HSE06 hybrid DFT predicts that triclinic P2NH3S2 (space group P1) has a theoretical energy gap of 3.32 eV.
r2SCAN meta-GGA gives KNa2VO4 (space group Ama2) a theoretical energy gap of 4.25 eV.
r²SCAN+D4 predicts that cubic PSBr3 (space group Pa-3) has a theoretical energy gap of 2.92 eV.
GW (G0W0@r²SCAN) gives avogadrite (KBF4) (space group Pnma) a theoretical energy gap of 13.79 eV.
HSE06 hybrid DFT gives tetragonal BaB3O5Cl (space group P-42_1m) a theoretical energy gap of 5.43 eV.
r²SCAN+U+rVV10 gives tetragonal PbCoCl4 (space group I-42d) a theoretical energy gap of 3.28 eV.
HSE06 hybrid DFT gives NaGaH4 (space group I-42m) a theoretical energy gap of 5.71 eV.
r²SCAN+U gives rhombohedral MnTcO3 (space group R-3) a theoretical energy gap of 0.83 eV.